DFT results

Ge3SeTe2 in I4/mmm / LDA / onset of strong absorption (10 per μm) 0.640 eV / reflectance at 589 nm 76.99 % / refractive index at 589 nm 3.365 / extinction coefficient at 589 nm 6.280 / refractive index at 193 nm 1.752 / extinction coefficient at 193 nm 1.842
Sr3SnS4 in Pm-3m, cubic / PET-MAD-S 1.6 (machine-learned potential) (remark: without LO-TO splitting) / top optical phonon 220 cm-1